Simulation summary

LDA (VWN) run on tetragonal Mg4RuAu3 (P4/mmm, No. 123) finished: average DOS within approximately ±0.2 eV of the Fermi level = 0.575 states/eV per atom
DFT-LDA run on monoclinic HfZrTiPtS8 (P2/m, No. 10) (remark: doubtful: the gap is so narrow that the bands may be inverted) finished: harmonic average of the effective mass of holes over crystal directions = 0.293 m_0
MACE-MPA-0 (machine-learned potential) run on orthorhombic Y4Sb3S (Pmm2, No. 25), (100) plane strained biaxially by +1% finished: volume per atom = 29 Å³ per atom
GGA-PBEsol run on MoRh6Ga (P4/mmm) finished: lowest zone-center optical phonon frequency (negative if imaginary) = 114.3 1/cm
r²SCAN+rVV10 run on Ti2ReSe2Te4 (P3m1) finished: net magnetization = 0.1 μB per atom
MACE-MPA-0 (machine-learned potential) run on La2ZnIrO6 (P21/c), at 5 GPa finished: volume per atom = 13 Å³ per atom
GGA-PBEsol run on hexagonal Sc6CuTeSe (P-6, No. 174) finished: volume per atom = 20 Å³ per atom
HSE run on monoclinic Ga5AlP2Sb4 (C2, No. 5), biaxially strained by -2.4% in the (001) plane, cell otherwise fixed finished: theoretical minimum direct band gap = 1.355 eV